Calculated properties

Calculations on SrHfF6 (#225) with r²SCAN shifted to the HSE06 gap yield an E_onset (direct absorption, α = 10/μm) of 10.23 eV, an α_dir(589 nm) of 0.00 per μm and an ideal PCE at 0.5 μm absorber thickness (direct transitions only) of 0.0 %.
Calculations on (ClO2)BF4 (#9) with r²SCAN+rVV10 shifted to the HSE06 gap yield an E_onset (direct absorption, α = 1/μm) of 4.07 eV, a calculated blueshift of the absorption onset from the bandgap of 0.02 eV, an E_onset (direct absorption, α = 10/μm) of 4.24 eV, an α_dir(589 nm) of 0.00 per μm and an ideal PCE at 0.5 μm absorber thickness (direct transitions only) of 0.0 %.
Calculations on hafnium tin carbide (#160) with r²SCAN yield a volume of 17.4 Å³ per atom.
Calculations on ZrCo6Ge6 (#191) with r²SCAN yield a PDOS(EF) of zirconium 4d orbitals per eV per atom of Zr of 1.13, a PDOS(EF) of cobalt 3d orbitals per eV per atom of Co of 0.67, a PDOS(EF) of germanium 4s orbitals per eV per atom of Ge of 0.034 and a PDOS(EF) of germanium 4p orbitals per eV per atom of Ge of 0.19.